Task: estimate the DFT-HSE06 result for polar orthorhombic ZrO$_2$ (space group Pca2_1) with 6.25% of the cations replaced by Ga and 3.12% of the anions replaced by F (stress-free, one quasi-random Zr30Ga2O62F2 cell, single domain, axis 1 the long one and 3 along the polarization as counted from fluorite) (remark: not checked against measurements).
Answer: elastic constant C$_{44}$ 81 GPa, elastic constant C$_{55}$ 63 GPa and elastic constant C$_{66}$ 102 GPa

Task: estimate the r2SCAN+rVV10 result for the etch step HBr(g) → Br (on 1 Hf) + H (on 1 O) (HBr splitting its H-Br bond, starting over Hf and O) on fluorinated monoclinic HfO2(001), with 7.6 bridging F per nm² (1.06 nm² cell) (remark: the surface is metastable, as it has a lower form).
Answer: change in zero-point energy on adsorption, before reaction 0.02 eV and zero-point energy correction to the reaction energy, from separated reactants to product 0.15 eV

Q: What does CCSD(T)//ωB97X-D3(BJ) give for the gas-phase ion-pair formation e⁻ + GeH2(iPr) → GeH(iPr)⁺ + H⁻ + e⁻ (remark: not checked against measurements)?
A: The 0 K thermochemical limit for the reaction is 9.75 eV.

Task: estimate the ωB97X-D3(BJ) result for gaseous Ti(vinyl)Cl3⁻ (doublet, anion of: trichloro(vinyl)titanium).
Answer: zero-point vibrational energy 1.204 eV

Q: What does RPBE on rescaled PBEsol geometries give for the Cl adatom on the (111) surface of cubic silver (Fm-3m, No. 225) (unreconstructed, with the B step (close-packed, with a triangular microfacet), on the vicinal (332) surface with terraces 13.2 Å wide, one Cl per 8.6 Å of step) (remark: not checked against measurements)?
A: The step binding energy (most stable step site vs. most stable terrace site, positive if the step is favored) is 0.21 eV, the ΔE$_{step}$ per unit step length (Cl, terrace → step) is -23 meV/Å, the dilute-limit Boltzmann estimate of log10(best step site occupancy/best terrace site occupancy) at 25 °C is 3.5, the dilute-limit Boltzmann estimate of log10(best step site occupancy/best terrace site occupancy) at 200 °C is 2.2 and the dilute-limit Boltzmann estimate of log10(best step site occupancy/best terrace site occupancy) at 400 °C is 1.5.

Q: What does DFT-r2SCAN give for an O atom (bonded to 1 Ga and 2 Zn at 1.80 to 1.94 Å) (the lower in coupling of 2 such) in amorphous Ga-Zn oxide (Ga:Zn = 1:2) (defect-free, quenched sample 2) (remark: such values missed their lab check; a learned potential made the glass)?
A: The ¹⁷O quadrupole coupling constant (C_Q) is 4.99 MHz and the electric field gradient asymmetry parameter is 0.56.

Q: What does rev-vdW-DF2//r2SCAN+rVV10 give for the reaction aniline → C6H6N* + H* (by C-H scission, with the H going to the surface's N) on bare TiN(100) (1.16 nm² cell) (remark: r2SCAN+rVV10 missed its lab check on barriers)?
A: The transition-state energy relative to the adsorbed state is 1.48 eV and the transition-state energy referenced to the reactants at infinite separation is 0.32 eV.

Q: What does B2GP-PLYP-D3(BJ)//ωB97X-D3(BJ) give for dissociative electron attachment to gas-phase RhH(PF$_3$)$_2$ yielding H⁻ and Rh(PF$_3$)$_2$ (remark: not checked against measurements)?
A: The 0 K thermochemical limit for the reaction is 2.22 eV.

Task: estimate the transition-state theory on rev-vdW-DF2//r2SCAN+rVV10 result for the reaction Ru(tmm)(CO)3 → Ru(tmm)(CO)2* + CO* (Ru(tmm)(CO)3 = tricarbonyl(trimethylenemethane)ruthenium) at a full inhibitor layer of benzaldehyde (bound by benzaldehyde → C7H5O* + ½ H2; 2.5 per nm²) on Ru (0001), bare (1.57 nm² cell, gas at 10 Pa) (remark: not checked against measurements; a spectator ligand has slipped on or left its metal; from a constrained structure, not a true saddle; other bonds change too; the inhibitors move aside, over an unknown barrier; the product can fall back, so it assumes a further step that takes 1 s; the top may be a constrained point on the way into the layer; with estimated vibrations).
Answer: base-10 logarithm of the per-site net rate in s⁻¹ at 150 °C, assuming no competing reactions -25.1, base-10 logarithm of the per-site net rate in s⁻¹ at 250 °C, assuming no competing reactions -20.7 and base-10 logarithm of the per-site net rate in s⁻¹ at 350 °C, assuming no competing reactions -19.4

Q: What does LAK on r2SCAN geometries give for an O atom (bonded to 2 In, 1 Ga and 1 Zn; 3.46 Å from the defect) at an O vacancy (charge 0; the missing O was bonded to 1 Ga and 3 Zn; nearest metals Ga at 1.6 Å, Zn at 1.8 Å, Zn at 1.8 Å, Zn at 3.1 Å and Ga at 3.4 Å) in amorphous InGaZnO4 (cooled at 3 K/ps) (remark: such values missed their lab check; a learned potential made the glass)?
A: The ¹⁷O quadrupole coupling constant (C_Q) is -1.94 MHz.

Q: What does r2SCAN+rVV10 give for an antiparallel bilayer of SnSe2 on ZrSe2 midway between AbC AcB and AbC BaC stacking (sites lettered from the bottom, anions in capitals, strained to a common lattice) (remark: not checked against measurements)?
A: The ΔE vs. AbC AcB stacking is 20.68 meV per unit cell, the interlayer gap Δz between the interfacial atomic planes is 3.251 Å and the electrostatic potential offset between vacuum plateaus (top minus bottom) is 25.6 mV.

Q: What does rev-vdW-DF2//r2SCAN+rVV10 give for the reaction As (adatom) + Si (top layer) → As (top layer) + Si (adatom) (an adatom's exchange into the top layer) on adsorbate-free Si$_{0.75}$Ge$_{0.25}$(001)-(2×1) with its in-plane lattice constrained to that of Si (−1.0%) (2.36 nm² cell) (remark: not checked against measurements; a bare dimer is flat rather than buckled in some state; one random arrangement of the alloy)?
A: The activation energy barrier (E$_a$) is 1.20 eV and the reverse activation energy is 1.17 eV.